| Compound | Functional | Remark | Activation energy from the adsorbed reactant [eV] |
|---|---|---|---|
| CHOH* → CH* + OH* on Si-terminated Mo5Si3(110) | r2SCAN+rVV10//rev-vdW-DF2 | the same calculation in rev-vdW-DF2 missed its lab check | 0.04 |